DFT results

Within r²SCAN+rVV10, a C atom (bonded to H, C and N; the lower in binding energy of 2 such) of gaseous imidazole (isolated gas-phase molecule) is found to have a bond length C-H of 1.08 Å, a bond length C-C of 1.37 Å and a bond length C-N of 1.37 Å. Within r2SCAN meta-GGA, tin at the Σ5 (210)[001] symmetric tilt grain boundary in bcc molybdenum (solute in place of a boundary-plane Mo atom, 1 per 0.89 nm²) (remark: this method missed its lab check) is found to have a segregation energy from a substitutional site in bulk Mo (negative if bound) of -0.37 eV. Te-doped monoclinic ZrO2 (P21/c) with 12.5% of cation sites substituted (fully relaxed, single Zr28Te4O64 SQS) was studied in DFT-LDA (remark: not checked against measurements), where its energy relative to the polar Pca21 phase equals -38.1 meV per formula unit. The reaction Ru(tmm)(CO)3 → C7H5O3Ru* + H* (by C-H scission; Ru(tmm)(CO)3 = tricarbonyl(trimethylenemethane)ruthenium) at a full inhibitor layer of methanethiol (bound by MeSH → CH3S* + ½ H2; 6.3 per nm²), less one molecule per cell, on clean Ru(0001) (surface cell area 1.57 nm²) was studied in r²SCAN+rVV10 (remark: not checked against measurements; an unconfirmed saddle; the inhibitors move aside, over an unknown barrier), where its transition-state energy (relative to the separated reactants) equals 0.11 eV, its activation barrier (from the adsorbed state) equals 0.73 eV and its shift of the transition-state energy by the inhibitor (inhibited less uninhibited surface, each at its best site) equals 3.74 eV. Within r2SCAN meta-GGA, a Si vacancy with added 3 H near the interface of HfO2/SiO2 on Si0.75Ge0.25(001) strained to Si (3.1 Å beneath interface 1 in Si0.75Ge0.25, upper (001) Si0.75Ge0.25–SiO2 interface) (remark: one site in one model; the defect moves or rebonds away from this site; an unsure charge correction; not checked against measurements) is found to have a passivation reaction energy (negative if exothermic) exchanging atoms with H2 molecules (Fermi level at mid-gap of Si0.75Ge0.25) of 1.85 eV. the gas-phase dissociative electron attachment e⁻ + InMe2(NH3) → InMe2⁻ + NH3 was studied in B2GP-PLYP-D3(BJ)//ωB97X-D3(BJ) (remark: not checked against measurements), where its thermochemical threshold energy at 0 K equals -0.75 eV. The band of the bend of SiH bonded to B and two Si (mixed with the wag of BH2 bonded to two Si; the lower in wavenumber of 2 such; one mode per cell) at the reacting site after the step BH3(g) + H* → BH2* + H2(g) (at a surface Si atom) on Si(001)-2x1 with a chemisorbed H layer (2.4 nm² surface cell) was studied in GGA-PBEsol (remark: not checked against measurements; the product may have lower forms; rough, from few k-points), where its infrared intensity (per cell, summed over both in-plane directions) equals 26 km/mol. ScCp2Cl adsorbed on Al/Sc-terminated Al3Sc(111) was studied in rev-vdW-DF2 (remark: this method missed its lab check on binding energies), where its harmonic free energy of adsorption at 10 Pa (200 °C) equals -0.03 eV, its harmonic free energy of adsorption at 10 Pa (300 °C) equals 0.25 eV and its harmonic free energy of adsorption at 10 Pa (400 °C) equals 0.52 eV. cubic cobalt disilicide (space group Fm-3m, no. 225) (CaF2-type, under uniaxial tensile stress along [100]) was studied in r2SCAN meta-GGA (remark: run without spin, though a magnetic state lies lower at the highest stress; past the first instability in r2SCAN), where its true tensile stress (at 30% tensile strain) equals 30.5 GPa, its true tensile stress (at 32.5% tensile strain) equals 32.8 GPa, its true tensile stress (at 35% tensile strain) equals 34.9 GPa, its true tensile stress (at 37.5% tensile strain) equals 36.7 GPa, its true tensile stress (at 40% tensile strain) equals 38.2 GPa and its true tensile stress (at 42.5% tensile strain) equals 39.5 GPa. Within HSE06 on r²SCAN geometries, an O atom (bonded to 1 In and 2 Ga; 2.70 Å from the defect) at interstitial H (charge -1; as H on metal; nearest metals In at 1.7 Å, Ga at 2.5 Å, Ga at 2.6 Å, Zn at 3.2 Å and Ga at 3.3 Å) in a-In–Ga–Zn–O with cation ratio In:Ga:Zn = 2:2:1 (remark: such values missed their lab check; a learned potential made the glass; usually not the lowest form at this charge; includes a lasting rearrangement of the glass) is found to have a quadrupole coupling C_Q of ¹⁷O of 5.99 MHz. An O atom (bonded to H and C, and to W of the surface) of intact adsorbed HCOOH on clean W(110) (adsorption density 0.88 nm⁻²) was studied in RPBE ΔSCF on r²SCAN+rVV10 geometries (remark: not checked against measurements), where its core-level O 1s binding-energy shift (relative to O bonded to H and C in gaseous HCOOH, after adding the adsorbate-free surface's work function) equals -2.60 eV. Within RPBE//rev-vdW-DF2, AlClI2(a) → AlI2(a) + Cl(a) on the Al-terminated (110) face of Al3Ta (remark: this method puts whole depositions too far uphill) is found to have a reaction energy (each species adsorbed separately) of 0.29 eV. gaseous NbH4⁻ (triplet, anion of: niobium tetrahydride) was studied in r²SCAN-D4//ωB97X-D3(BJ) (remark: the singlet is spin-contaminated, so the true gap is probably about twice this), where its electronic energy of the singlet relative to the triplet equals 0.46 eV. Bis(ethylbenzene)molybdenum adsorbed on a full inhibitor layer of butanethiol (bound by BuSH → C4H9S* + ½ H2; 5.6 per nm²), less one molecule per cell, on clean TiN(100) (cell footprint 1.78 nm², gas pressure set to 10 Pa) was studied in transition-state theory on rev-vdW-DF2//r²SCAN+rVV10 (remark: not checked against measurements; a structure isn't fully relaxed; its electronic state is in doubt; the reference layer relaxed to a lower form; with estimated vibrations), where its log10 of the equilibrium fractional coverage by the intact molecule, ignoring reactions (250 °C) equals -9.2. An O atom (bonded to 3 In and 1 Ga; 3.11 Å from the defect) at interstitial H (charge -1; as a hydroxyl; nearest metals Ga at 2.4 Å, In at 2.5 Å, Zn at 2.5 Å, In at 2.8 Å and In at 2.8 Å) in InGaZnO4 (amorphous, quench rate = 270 K/ps) was studied in r2SCAN meta-GGA (remark: not checked against measurements; a learned potential made the glass; metals trap two of the electrons, and in HSE06 such forms are almost never as stable as charge +1; includes a lasting rearrangement of the glass; without the cell's charged background, about 0.2 eV higher per unit of positive charge; with the core hole its sign may differ), where its initial-state O 1s binding-energy shift (relative to its element's mean in the defect-free film) equals -0.03 eV and its initial-state O 1s binding-energy shift (relative to the same atom without the defect) equals -0.10 eV. Within DFT-LDA, yttrium-doped wurtzite AlN (16.7% of cation sites) ((0001)-oriented film at +2% biaxial strain, single Al40Y8N48 special quasirandom structure) (remark: not checked against measurements) is found to have a longitudinal sound speed along c at open circuit of 8.88 km/s.